Simulation summary

crystal	symmetry	case	functional	remark	result
Ir4Ga3Si	Im-3m	-	r²SCAN	the magnetic order is undecided	largest atomic magnetic moment 0.23 μB; magnetization 0.10 T; magnitude of the spin polarisation P at the Fermi energy 61 %; energetic preference for ferromagnetism over the lowest-lying alternative ordering 4 meV per magnetic atom
ZnCN2	I-42d	-	r2SCAN (on a learned potential's structures, which DFT didn't relax again where its forces were small, with any size correction from that potential's own relaxations)	-	3D Zn vacancy migration barrier 0.66 eV
H on strained Si(111) (ε = +2%)	-	-	VASP (HSE06)	-	electron affinity energy 3.86 eV
PtInCl7 (platinum indium chloride)	C222	-	HSE	-	calculated energy gap 3.1 eV
PbVO3Br (010)	Pca21	-	r2SCAN+rVV10	-	depth of the valence band maximum below the vacuum level in semilocal DFT 7.15 eV; CBM depth below vacuum (semi-local functional) 5.61 eV
KGdO2	R-3m	-	r²SCAN	-	area-weighted mean surface energy from the Wulff construction 0.64 J/m2; dominant facet family's share of the equilibrium crystal shape (ECS) area 86 %; Wulff shape flatness 1.07; elongation of the Wulff polyhedron 1; particle sphericity from the Wulff construction 0.84; ΔEf (5 nm particle) -2.821 eV atom⁻¹
Rh/Ru(0001) surface (T = 200 °C, p = 100 Pa)	-	-	our DFT code (PBE)	counted from water less hydrogen	energy of adsorbed oxygen 0.69 eV
BaPd2Si (barium palladium silicide)	Pmmn	-	GGA-PBEsol	-	atomic volume 22 Å³ per atom
Mo-Al compound MoAl12	Im-3	(110) face, alt. termination	r²SCAN	-	surface energy σ 1.3 J/m2
Au3Pd overlayer on Pd/Pt(111) (strain +1.5%, 400 °C, 10000 Pa)	-	-	VASP (RPBE)	counted from water less hydrogen	energy of adsorbed oxygen 2.38 eV
SnS, doped with 10^18.6 cm⁻³ Na, grown at 400 °C with anion share 1	-	-	VASP (PBEsol with hybrid band edges)	-	common logarithm of the number of holes per cubic centimeter 18.95; acceptor level above the valence band maximum 0.00140 eV; log10 of the solubility limit in cm⁻³ 20.00; chemical-potential supersaturation -0.362 eV
Cu on Cu(100), at 380 K and 1.5 ML/s	-	-	PBE hop and exchange barriers with kinetic Monte Carlo	-	fraction of atoms exchanged into the seed layer 0.0 %
Mg2Au3PaO6 (magnesium gold protactinium oxide)	C2/m	-	HSE	-	calculated energy gap 3.0 eV
NaLaS2 (sodium lanthanum disulfide)	Cmmm	-	r²SCAN	-	atomic volume 25 Å³ per atom
LiCuTa2S4 (lithium copper tantalum sulfide)	R-3m	-	r²SCAN	-	magnetization M 0.0 μB/atom
LuFe2Si2 (lutetium iron silicide)	I4/mmm	-	r²SCAN	-	largest atomic magnetic moment 2.55 μB; magnetization 0.77 T; magnitude of the spin polarisation P at the Fermi energy 4 %; energetic preference for ferromagnetism over the lowest-lying alternative ordering 44 meV per magnetic atom